Calculated properties

At the MACE-MPA-0 (machine-learned potential) level, a substitutional silver impurity at the titanium site (Ag_{Ti}) in TiCr2 (space group Fd-3m) (1 in every 8 substituted) shows a substitution energy of 1.56 eV.
At the r2SCAN+SOC level, a substitutional arsenic impurity at the tellurium site (As_{Te}) (site 1 of 3) in Ba2AlTe4 (space group P2_1/m) (1 in every 16 substituted) (remark: doubtful: it includes the strain energy of another functional's geometry) shows a substitution energy of 1.88 eV.
At the DFT-r2SCAN level, a substitutional carbon impurity at the germanium site (C_{Ge}) in Bi2Ge3O9 (space group P6_3/m) (1 in every 6 substituted) shows a substitution energy of 2.59 eV.
According to DFT-r2SCAN, a substitutional yttrium impurity at the lanthanum site (Y_{La}) in Mg3La3PdAu2 (space group P31m) (1 in every 9 substituted) has a substitution energy of -0.09 eV.
At the PET-OMat-S (machine-learned potential) level, Bi substituting for Sb (8-fold site) in RbSb (space group P21/c) (1 in 16) shows a substitution energy of 0.22 eV.
At the DFT-r2SCAN level, a substitutional lithium impurity at the copper site (Li_{Cu}) in cubic perovskite potassium copper trifluoride (1 in every 7 substituted) shows a substitution energy of -2.67 eV.
According to optPBE-vdW, Li substituting for Au in Sc5Co2Au (space group Fmmm) (1 in 4) (remark: doubtful: it includes the strain energy of another functional's geometry) has a substitution energy of 2.32 eV.
According to DFT-HSE06, a substitutional chlorine impurity at the sulfur site (Cl_{S}) (site 3 of 3) in ordered CdS0.6Te0.4 (space group Cm) (1 in every 9 substituted) (remark: doubtful: it includes the strain energy of another functional's geometry) has a substitution energy of 0.80 eV.